DFT results

crystal & space group & method & net spin moment [μB per atom] \\
\hline
FeAsS & P2₁2₁2, #18 & r2SCAN & 0.00 \\
TiMoB₂O₈ & I-4m2, #119 & r2SCAN & 0.00 \\
K₃Pd₂AuH₇ & P4/mmm, #123 & r2SCAN+rVV10 & 0.00 \\
ordered SrSn₀.₂₅Si₀.₇₅ & Pmm2, #25 & r2SCAN & 0.00 \\
RbNbO₃ & R3m, #160 & PBEsol & 0.00 \\
Zr3Nb2Ge3B & P-1 & r2SCAN & 0.00 \\
SrB₆O₁₀ & P1, #1 & r2SCAN+rVV10 & 0.00 \\
cubic Rb₂KGaF₆ & - & r2SCAN & 0.00 \\